Calculated properties

r2SCAN+rVV10 run on B3-type ZnS with Cd at 50% cation-site occupancy, stress-free, Zn₂₄Cd₂₄S₄₈ SQS supercell, one configuration finished: mean Zn charge state from Bader partitioning, positive for electron loss = 0.97 e, mean Cd charge state from Bader partitioning, positive for electron loss = 0.93 e, mean S charge state from Bader partitioning, positive for electron loss = -0.95 e